Calculated properties

Q: What does HSE06 give for an Au–N defect pair (Au_Si–N_Si) in elemental silicon (net spin 1 μB at charge +1 and 2 μB at charge 0) (remark: the spin is unsure; such energies were too low in their lab check)?
A: The Eem for electron capture at q = +1 (vertical, if radiative) is 0.83 eV, the E_abs for electron photoemission to the conduction band from q = 0 (vertical) is 1.05 eV, the vertical luminescence energy for valence-band hole capture, initial defect charge 0 is 0.09 eV and the vertical photoionization energy for hole emission from charge state +1 is 0.32 eV.

Task: estimate the r²SCAN result for zinc telluride (F-43m) (in tension along [100], other stresses relaxed) (remark: past the first instability in r2SCAN).
Answer: [010] lateral strain at a longitudinal tensile strain of 30% -6.2 %, [010] lateral strain at a longitudinal tensile strain of 32.5% -6.4 %, [010] lateral strain at a longitudinal tensile strain of 35% -6.6 %, [010] lateral strain at a longitudinal tensile strain of 37.5% -6.8 %, [010] lateral strain at a longitudinal tensile strain of 40% -7.0 % and [010] lateral strain at a longitudinal tensile strain of 42.5% -7.6 %

Q: What does PBEsol ΔSCF on HSE06 geometries give for a Hf atom (bonded to 6 O at 2.04 to 2.17 Å; 2.1 Å from the defect's centre; 1.6 Å into the monoclinic HfO2 from the interface) at an O vacancy (charge +2; 0.7 Å into the monoclinic HfO2 from the interface) in a stack of monoclinic HfO2(001) slab supported on non-crystalline SiO2 (remark: atoms' shifts narrowly missed their lab check; one small model of the interface; the frozen core made Hf's shifts 21% too large in test molecules)?
A: The Hf 4f CLS vs. the same atom with the defect absent is 1.10 eV, the initial-state contribution to the Hf 4f core-level shift relative to the same atom without the defect is 1.14 eV and the final-state contribution to the Hf 4f core-level shift relative to the same atom without the defect is -0.04 eV.

Q: What does a mean-field microkinetic model on r2SCAN+rVV10//rev-vdW-DF2 (worse than guessing on published processes) give for thermal ALD of Ru on Ru(10-11) from Ru(C6H6)(chd), then O2, then H2 (doses: 10 Pa for 2 s then 100 Pa for 10 s then 100 Pa for 10 s, with 5 s purges, chd: 1,3-cyclohexadiene) (remark: this model missed its lab check; the model has no sink for the precursor's carbon, so any that stays limits growth; saturation is unsure, as dense layers rebuild the surface; unlimited, CVD-like growth from an endless supply of gas, with solid C favoured)?
A: The net GPC (Ru, 100 °C) is 0.40 atoms/nm².

Q: What does RPBE//rev-vdW-DF2 give for the step from cyclo[CCH2CHCHCCH2CHCH]* and O* (initial state) to cyclo[CCH2CHCHCCHCHCH]* and OH* (final state) on the Rh(100) facet (remark: a lower path, on which other bonds change too, may exist)?
A: The ΔE‡ from the separately adsorbed reactants is 1.07 eV.

Q: What does PBEsol give for layered hexagonal (held flat) ZnO with Li on 8.33% of the cation sites and B on 8.33% of the cation sites (stress-free, one quasi-random Zn40Li4B4O48 cell) (remark: not checked against measurements)?
A: The a-axis lattice parameter is 3.347 Å and the lattice constant c is 4.525 Å.

Task: estimate the r²SCAN result for cleavage through a sheet of Se on Si sites in the (001) plane of moly disilicide (I4/mmm) (C11b structure, 2.44 Se per nm² or 1 per 4 primitive cells of the plane, neutral cell, cut between atomic planes 1.33 Å apart, with Si outermost on both sides) (remark: not checked against measurements).
Answer: change in relaxed ideal work of fracture per Se atom (energy at the new surface minus that in the bulk, negative if embrittling) -2.93 eV, relative change in relaxed cleavage energy compared with the pristine crystal -23.2 % and ideal work of separation to form two relaxed surfaces 3.78 J/m²

Task: estimate the r2SCAN+rVV10 result for cubic zinc blende Al0.75Sc0.25N with As replacing 2.08% of the anions (stress-free, one quasi-random Al36Sc12N47As cell) (remark: not checked against measurements).
Answer: a-axis lattice parameter 4.514 Å

Task: estimate the HISS result for an interstitially incorporated N2 molecule in amorphous gallium-zinc oxide (Ga:Zn molar ratio of 1:5) (remark: a learned potential made the glass; not checked against measurements; a lower hop is often missed; one hop doesn't show how mobile it is).
Answer: N2 migration barrier standard deviation (lowest single hop per site, over sites next to voids, defect charge 0) 0.56 eV

Task: estimate the harmonic transition-state theory on rev-vdW-DF2 result for the reaction chd* → cyclo[CH2CHCHCHCHCH]* + H* on Mo(110) precovered with 1.7 PhEt per nm² (1.75 nm² cell, PhEt: ethylbenzene, chd: 1,3-cyclohexadiene) (remark: this method missed its lab check on clean surfaces' barriers; the layer rearranges into a higher form than its reference, and a lower one may exist; the search may have missed a lower arrangement of the layer; may be too fast, as any rise to the separated fragments isn't counted).
Answer: 200 °C forward rate constant, log10(k/s⁻¹) 11.1, 300 °C forward rate constant, log10(k/s⁻¹) 11.5 and 400 °C forward rate constant, log10(k/s⁻¹) 11.8

Q: What does r²SCAN give for Ta on Zr's site in ZrSi2 (Cmcm) (remark: not checked against measurements)?
A: The solution energy of Ta relative to bulk Ta and bulk Zr is 1.38 eV.

Task: estimate the B3LYP-D4/C-PCM result for the second transition state in the aqueous cleavage of the Ge-F bond of Ge(OH)3-F by HF2⁻ (3 further explicit waters, etchant at 1 mol/L, associative path; at this point: Ge-F breaks and H transfer).
Answer: d(Ge–F) for the bond to the leaving group 2.473 Å and modulus of the imaginary frequency ωi 59 cm^-1